cubic Y3ScO6 in Ia-3, scandium self-interstitial; r2SCAN with HSE06 band edges; number of unpaired electrons in the +3 charge state 0.00; number of unpaired electrons in the +2 charge state 1; number of unpaired electrons in the +1 charge state 0.00; number of unpaired electrons in the -1 charge state 4; number of unpaired electrons in the -2 charge state 3; number of unpaired electrons in the -3 charge state 2